Computed values

Task: estimate the RPBE//r²SCAN+rVV10 result for the reaction SiHCl3(g) → SiHCl2* + Cl* (dissociative adsorption) at the two atoms of one dimer (bare Si and bare Si) on otherwise bromine-terminated Si(001) 2x1 surface (2.36 nm² surface cell) (remark: not checked against measurements).
Answer: ΔE_ads before reaction (negative if bound) 0.37 eV and overall reaction energy, from the separated reactants to the product -0.61 eV

Task: estimate the RPBE//r²SCAN+rVV10 result for the reaction Zr-O-H* + HfCl4 → Zr-O-HfCl3* + HCl (next cycle's ligand exchange; following O-H* + ZrCl4 → O-ZrCl3* + HCl and then O-ZrCl3* + H2O → O-ZrCl2(OH)* + HCl and then O-ZrCl2(OH)* + H2O → O-ZrCl(OH)2* + HCl and then O-ZrCl(OH)2* + H2O → O-Zr(OH)3* + HCl; the grafted Zr is bonded to one O and one OH of the surface) on silanol-terminated SiO2(101) in the α-cristobalite structure, α_OH = 4.9 OH/nm² (single silanols only) (1.63 nm² surface cell) (remark: not checked against measurements).
Answer: ΔE_ads before reaction (negative if bound) -0.71 eV, reaction energy ΔE, separated reactants → separated products 0.05 eV, best-site reaction energy including product desorption, from separated reactants to separated products (best of the sites found) -0.03 eV, reaction energy ΔE, separated reactants → adsorbed products (before desorption) 0.33 eV and energy needed to release the adsorbed product into the gas phase -0.27 eV